First-principles data

amorphous Ga-Zn oxide (Ga:Zn = 2:1), Ga atom (bonded to 4 O; to 5 O without the defect; 3.75 Å from the defect) at an O vacancy holding two H (charge 0; as two H on metals; the missing O was bonded to 2 Ga and 1 Zn; nearest metals Ga at 1.7 Å, Zn at 1.8 Å, Ga at 2.1 Å, Ga at 3.0 Å and Ga at 3.3 Å) | HSE06 on r²SCAN geometries (remark: such values missed their lab check; a learned potential made the glass) | C_Q(⁷¹Ga) 19.1 MHz
bare monoclinic HfO2(-111), reaction BCl3 → BCl2* + Cl* (dissociative adsorption), 1.31 nm² cell | transition-state theory on RPBE//r²SCAN+rVV10 (remark: r2SCAN+rVV10 missed its lab check on barriers) | log10 of the rate constant (s⁻¹) for reaction from the adsorbed state at 100 °C 11.6 | log10 of the rate constant (s⁻¹) for reaction from the adsorbed state at 200 °C 11.9 | log10 of the rate constant (s⁻¹) for reaction from the adsorbed state at 300 °C 12.1 | log10 of the rate constant (s⁻¹) for reaction from the adsorbed state at 400 °C 12.2
SiH2F2 adsorbate on Mo5Si3(110), Si-terminated | optB88-vdW//rev-vdW-DF2 (remark: the same calculation in rev-vdW-DF2 missed its lab check on binding energies) | Gibbs free energy change on adsorption (harmonic) at 200 °C and 10 Pa 0.14 eV | Gibbs free energy change on adsorption (harmonic) at 300 °C and 10 Pa 0.39 eV | Gibbs free energy change on adsorption (harmonic) at 400 °C and 10 Pa 0.64 eV
In2O3 in the amorphous phase, In atom (bonded to 6 O; 3.85 Å from the defect) at an O vacancy holding one H (charge +1; as H on metal; the missing O was bonded to 4 In; nearest metals In at 1.9 Å, In at 2.2 Å, In at 2.2 Å, In at 2.7 Å and In at 3.4 Å) | HSE06 on r²SCAN geometries (remark: such values missed their lab check, which had only other elements; a learned potential made the glass) | ¹¹⁵In C_Q 189 MHz
reaction Pt(CH2CHCH2)2* → Pt(CH2CHCH2)(CH2CHCH)* + H* on Si-terminated PtSi(011) (axes b < a < c) precovered with 3.8 CH2CHCH2 per nm², 1.58 nm² cell | r²SCAN+rVV10//rev-vdW-DF2 (remark: the same calculation in rev-vdW-DF2 missed its lab check on clean surfaces' barriers; the layer rearranges into a higher form than its reference, and a lower one may exist) | ETS − EIS, with the adsorbed reactant as initial state 1.85 eV | ΔETS relative to the clean surface (gas-phase reference for both) 2.68 eV
an extra O atom in amorphous TiB2, mean over cells | r²SCAN (remark: not checked against measurements; the glass itself settled at a saddle, which makes this unsure; an unconverged hop may be higher; a lower path may have been missed; a learned potential made the glass) | zero-point correction to the activation energy of permeation (from triplet O2 gas) 0.02 eV
aqueous hydrolysis of the Si-O bond of Si(OH)2-O in the ring Si(OH)2O(SiH2O) (a cluster model of strained SiO2), assisted by NH3, 3 further explicit waters, etchant at 1 mol/L, an alternative to the lowest path found, associative path | PBE0-D3(BJ)/SMD//B3LYP-D4 (remark: this method missed its lab check) | ΔG‡(25 °C, largest rise from reactants or any earlier minimum) 21.7 kJ mol⁻¹
non-crystalline SiO2 bearing 4.1 surface OH groups per nm², reaction O-H* + O-Ga(OH)2* → (O)2Ga(OH)* + H2O (condensation; following O-H* + GaMe3 → O-GaMe2* + CH4 and then O-GaMe2* + H2O → O-GaMe(OH)* + CH4 and then O-GaMe(OH)* + H2O → O-Ga(OH)2* + CH4; the grafted Ga is bonded to one O and one OH of the surface), 1.45 nm² cell | r²SCAN+rVV10 (remark: one patch of a glass that a learned potential made; charges from the smooth valence density) | q_Bader(reacting H) at the TS 0.65 e | q_Bader(reacting Ga) at the TS 1.94 e
polar orthorhombic (Pca21) ZrO2 with Al on 12.5% of the cation sites and compensating vacancies on 3.12% of the O sites, with the dopants filling adjacent cation planes in turn, normal to the polar phase's c axis, stress-free, Zr28Al4O62 cell, single domain, axis 1 the long one and 3 along the polarization as counted from fluorite | LDA (remark: not checked against measurements) | C11 320 GPa | C22 379 GPa | C33 384 GPa | C23 133 GPa | C13 107 GPa | C12 136 GPa
zinc-blende gallium arsenide, Ga_As-N_As, in its lowest form at each charge | r²SCAN | double acceptor level (-1/-2) above Ev 0.63 eV | pressure coefficient of ε(-1/-2) − EV 12 meV/GPa | pressure coefficient of the (-1/-2) transition level relative to the conduction band, as depth below the CBM 98 meV/GPa
rutile germania (P42/mnm, tetragonal), Al_Ge-Si_Ge, charge 0, spin 1/2, about Cs symmetry | PBEsol on HSE06 geometries | combined contribution of all aluminum atoms to the net spin magnetisation 0.00 electrons | combined contribution of all germanium atoms to the net spin magnetisation -0.03 electrons | combined contribution of all oxygen atoms to the net spin magnetisation 1.04 electrons | combined contribution of all silicon atoms to the net spin magnetisation -0.01 electrons
4H SiC (0001) slab with one H on every top Si atom, one impact of a neutral 25 eV Ar atom, incident along the normal, aimed at a point 0.1 Å from the highest Si atom, on a line that passes 0.10 Å from H 1.5 Å above the top and 0.10 Å from Si at the top, slab at 0 K, depths below the host's highest atom, negative above it | r²SCAN molecular dynamics (remark: one trajectory, not a mean) | ΔPE at 217.5 fs 9.66 eV | ΔPE at 257.5 fs 10.30 eV